First-principles data

Task: estimate the r2SCAN result for Sc$_{2}$Si$_{4}$O$_{11}$ in P$\bar{1}$.
Answer: E$_{f}$ -3.26 eV/atom

Task: estimate the r2SCAN result for LiCa$_{2}$NiN$_{2}$ in Pmmm.
Answer: E$_{f}$ -0.74 eV/atom

Q: What does r2SCAN+U give for Ba$_{2}$ZnNpO$_{6}$ in Fm$\bar{3}$m?
A: The E$_{f}$ is -2.93 eV/atom.

Q: What does r2SCAN give for PtGe2P2 in P21/c?
A: The E$_{f}$ is -0.30 eV/atom.